First-principles data

| Compound | Space group | Method | Formation energy [eV per atom] |
|---|---|---|---|
| rhombohedral CdGePAs | R3m | r2SCAN meta-GGA | 0.04 |
| rhombohedral CuAlCr₂Te₆ | R3 | DFT (PBEsol) | -0.13 |